crystal  space group  case  method  remark  result
rutile SnO2  -  lanthanum atom occupying a tin lattice site, q = -1, defect density 1×10²⁰ cm⁻³, without phonon-carrier scattering, orientational average  PBEsol (partly with r2SCAN force constants) + T-matrix and Boltzmann transport  the same calculation in r2SCAN missed its lab check on dopants that give free carriers; the defect's scattering is probably a little low  reduction of the lattice thermal conductivity at 300 K 33 %; added thermal resistivity at 300 K 13 m K/kW
β-Si3N4  -  phosphorus atom occupying a silicon lattice site, q = -3, P relaxed off-site to a vacancy–interstitial-like geometry, no electron–phonon scattering, defect density 1e20 cm⁻³, isotropic average  PBEsol (partly with r2SCAN force constants) + T-matrix and Boltzmann transport  the same calculation in r2SCAN missed its lab check on dopants that give free carriers; the defect's scattering is probably a little low; may not be converged in the phonon mesh; this method makes the pure crystal's conductivity far too high; a defect's relative effect may be much too large  reduction of the lattice thermal conductivity at 300 K 59 %
AlSb  No. 216  nitrogen atom occupying an antimony lattice site, defect charge -1, spin moment 1 μB, 1×10²⁰ defects per cm³, phonon-electron scattering not included  r2SCAN + T-matrix and Boltzmann transport  this method missed its lab check on dopants that give free carriers; the defect's scattering is probably a little low; leaves out scattering by the defect's spin or reorientation  reduction of the lattice thermal conductivity at 300 K 63 %; added thermal resistivity at 300 K 27 m K/kW
wurtzite BeO  No. 186  arsenic atom occupying an oxygen lattice site, charge q = 0, spin moment 1 μB, n_def = 1×10²⁰ cm⁻³, orientationally averaged  PBEsol (partly with r2SCAN force constants) + T-matrix and Boltzmann transport  the same calculation in r2SCAN missed its lab check; leaves out scattering by the defect's spin or reorientation; from a small supercell, whose images affect the defect strongly; rough, as an atom is too loosely held to be harmonic  reduction of the lattice thermal conductivity at 300 K 72 %; added thermal resistivity at 300 K 6.9 m K/kW